Calculated properties

barium iridium phosphide (BaIr2P2) (space group I4/mmm, no. 139) by DFT (PBE) → shear modulus 49.3 GPa, Young's modulus 127 GPa
thallium strontium tantalum oxide (Tl2SrTa2O7) (space group C2/m, no. 12) by r2SCAN+rVV10 → shear modulus 40 GPa, Young's modulus 106 GPa
thallium bismuth mercury telluride (TlBiHgTe3) (space group Cmcm, no. 63) by r2SCAN+rVV10 → shear modulus 15 GPa, Young's modulus 38 GPa
BiRhTe (space group P213) by r2SCAN+rVV10 → shear modulus 61 GPa, Young's modulus 155 GPa
CsLaCe2Br10 (space group I4/mmm) by r2SCAN+U → shear modulus 14 GPa, Young's modulus 38 GPa
cesium beryllium vanadium oxide (CsBeVO4) (space group P63, no. 173) by r2SCAN+rVV10 → shear modulus 38 GPa, Young's modulus 92 GPa
PdPtSi (space group P-62m) by DFT (PBE) → shear modulus 49.7 GPa, Young's modulus 137 GPa
Li2SiTeO6 (space group R3, no. 146) by r2SCAN meta-GGA → shear modulus 143 GPa, Young's modulus 341 GPa
hexagonal dinickel silicide by r2SCAN meta-GGA → shear modulus 68 GPa, Young's modulus 185 GPa [measured: Ni2Si (Pnma): Young's modulus = 160.88 GPa]
beryllium boride (BeB3) (space group P-43m, no. 215), no spin by DFT (PBE) → shear modulus 95 GPa, Young's modulus 248 GPa
NaNO2 (sodium nitrite) (space group Imm2, no. 44) by r2SCAN meta-GGA → shear modulus 13 GPa, Young's modulus 34 GPa
sodium barium aluminum fluoride (NaBaAlF6) (space group F-43m, no. 216) by r2SCAN meta-GGA → shear modulus 32 GPa, Young's modulus 83 GPa